Calculated properties

At the DFT-PBEsol level, the (010) surface of WSi2C3 (Imm2) (9.6 Å film) shows a surface energy of 1.49 J/m^2.

According to MS0, the (110) facet of BaAg2Sb2 (P4/nmm) (4.8 Å thick layer) (remark: doubtful: it includes the strain energy of another functional's geometry) has a surface energy of 0.58 J/m^2.

According to DFT-PBEsol, the (100) surface of NiTe (I4/m) (13.6 Å film) has a surface energy of 0.72 J/m^2.

According to SevenNet-l3i5 (machine-learned potential), the (110) surface of NbW3Mo2 (Imma) (8.1 Å film) has a surface energy of 3.80 J/m^2.

According to r2SCAN+rVV10, the (111) facet of Fe3As (Pm-3m) (6.2 Å thick layer) has a surface energy of 1.81 J/m^2.

At the DFT-PBEsol level, the (110) facet of AgCu7 (P4/mmm) (7.4 Å thick layer) shows a surface energy of 1.63 J/m^2.

According to MACE-MPA-0 (machine-learned potential), the (110) facet of GaSn2Sb (I-42d) (6.7 Å thick layer) has a surface energy of 0.44 J/m^2.

At the DFT (LDA) level, the (11-20) surface of Hg2Zn3Te5 (R3m) (8.8 Å film) (remark: doubtful: it includes the strain energy of another functional's geometry) shows a surface energy of 0.35 J/m^2.

According to hybrid DFT (HSE06), the (110) facet of InSnBi (F-43m) (12.9 Å thick layer) (remark: doubtful: it includes the strain energy of another functional's geometry) has a surface energy of 0.25 J/m^2.

At the DFT (r2SCAN) level, the (110) facet of Y5AgIn4 (P4/mmm) (10.0 Å thick layer) shows a surface energy of 0.95 J/m^2.

According to DFT (LDA), the (100) facet of CsK2AsO4 (I-42m) (15.9 Å thick layer) (remark: doubtful: it includes the strain energy of another functional's geometry) has a surface energy of 0.41 J/m^2.

At the DFT-PBEsol level, the (001) facet of cotunnite PbCl2 (10.0 Å thick layer) shows a surface energy of 0.31 J/m^2.